DFT results

[r2SCAN molecular dynamics] pristine Si0.5Ge0.5(100) in the p(2×2) asymmetric-dimer configuration, one impact of a neutral 50 eV Ar atom, incident at 55° from the normal, on a line that passes 1.65 Å from Ge at the top and 1.99 Å from Ge 1.5 Å below the top, slab at 0 K (remark: not checked against measurements; not converged with the k-mesh; one trajectory, not a mean): number of the slab's bonds left broken (between the atoms that remain, after relaxing) = 4, number of new bonds in the slab (between the atoms that remain, after relaxing) = 7